Calculations on a (010)-oriented SrHfRu4Si4 surface [C2/m, monoclinic] (8.3 Å film) with optB88-vdW yield a workfunction of 4.44 eV.
With SevenNet-l3i5 (machine-learned potential), we obtain for a Bi substitutional on S in WMoSSe3 [P3m1, trigonal] (1 in 4) (remark: doubtful: it includes the strain energy of another functional's geometry) a ΔE_sub of 2.12 eV.
Calculations on a (0001)-oriented Cu2Al3 surface [P-3m1, trigonal] (5.0 Å film) with LDA yield a theoretical energy gap of 0.00 eV.
With PBEsol, we obtain for a P substitutional on Si in Si4GeC3 [P-43m, cubic] (12.5% P) a mean density of states in a window of roughly ±0.4 eV centred on EF of 0.078 states/eV per atom.